Calculated properties

At the rev-vdW-DF2 with HSE06 band edges level, Mn on the Sc site in bixbyite Sc$_{2}$O$_{3}$ (substitutional 8a site bonded to 6 O, mean bond length at the site 2.12 Å, atoms exchanged with the pure elemental phases) (remark: not checked against measurements) shows a formation energy with Fermi level in mid gap of 5.15 eV and a most stable charge with Fermi level in mid gap of 0.00 e.